First-principles data

With r²SCAN, we obtain for cubic MgRu2Si (space group #225) an E_f of -0.4 eV atom⁻¹.

With r²SCAN, we obtain for Na8Cu5O10 (space group Cm) an avg. Bader charge (Na) of 0.86 e, an avg. Bader charge (Cu) of 1.06 e and an avg. Bader charge (O) of -1.22 e.

With r²SCAN, we obtain for orthorhombic BaIrGa3 (space group #74) an E_f of -0.6 eV atom⁻¹.

With r²SCAN+rVV10, we obtain for tetragonal SrVP (space group #129) a NN V–P separation of 2.44 Å and a NN Sr–P separation of 3.06 Å.

Calculations on monoclinic SnAs2O7 (space group #14) with r²SCAN yield a n(As 4p) per atom summed over filled states of 1.2, an occupied As 4p band centre relative to the VBM of -4.50 eV, a n(O 2p) per atom summed over filled states of 5.0 and an occupied O 2p band centre relative to the VBM of -2.05 eV.

With r²SCAN, we obtain for orthorhombic NdCoGe2 (space group #63) a stiffness coefficient c11 of 165 GPa, a stiffness coefficient c12 of 59.8 GPa, a stiffness coefficient c13 of 57.7 GPa, a stiffness coefficient c22 of 145 GPa, a stiffness coefficient c23 of 83.5 GPa and a stiffness coefficient c33 of 184 GPa.

With r²SCAN, we obtain for SnRuS (space group P21/c) a n(Sn 5s) per atom summed over filled states of 1.5, a band center ε_5s − EF of occupied Sn states of -6.86 eV, a n(Sn 5p) per atom summed over filled states of 2.3, a band center ε_5p − EF of occupied Sn states of -2.98 eV, a n(Ru 4d) per atom summed over filled states of 7.3 and a band center ε_4d − EF of occupied Ru states of -2.41 eV.

Calculations on cubic MnCuAuGa (space group #216) with r²SCAN yield a DOS(EF) of 0.33 per eV per atom.